Calculated properties

alpha-quartz SiO2 (P3221), F interstitial next to an As atom occupying a Si lattice site, charge +1, spin 1/2, about C1 symmetry, nucleus: O with 2 Si at 1.65 Å, 1.93 Å from the atom with the most spin by HSE06 => ¹⁷O HFC principal value Aii (lowest in magnitude) -48.2 MHz, intermediate-magnitude principal value of the ¹⁷O hyperfine tensor -49.0 MHz, largest-magnitude principal value of the ¹⁷O hyperfine tensor -255 MHz, core-polarization contribution to the ¹⁷O isotropic hyperfine coupling constant 56.5 MHz